| Compound | Case | Theory | Remark | log10 r (r in s⁻¹ per free site), from the gas phase at 1 Torr and 400 °C | log10 r (r in s⁻¹ per free site), from the gas phase at 1 Torr and 600 °C | log10 r (r in s⁻¹ per free site), from the gas phase at 1 Torr and 800 °C | log10 r (r in s⁻¹ per free site), from the gas phase at 1 Torr and 1000 °C | log₁₀ of the first-order rate constant for reaction from the adsorbed state, in s⁻¹, at 400 °C | log₁₀ of the first-order rate constant for reaction from the adsorbed state, in s⁻¹, at 600 °C |
|---|---|---|---|---|---|---|---|---|---|
| Si(001)-(2×1):H with non-rebonded SB steps | reaction SiHCl3(g) + H* → SiHCl2* + HCl(g) (exchange with a surface group; the two bonds swap partners) at a surface Si atom at a step's edge, 4.73 nm² supercell | transition-state theory on r2SCAN+rVV10 | not checked against measurements | -13.9 | -10.2 | -7.8 | -6.2 | -4.7 | -0.8 |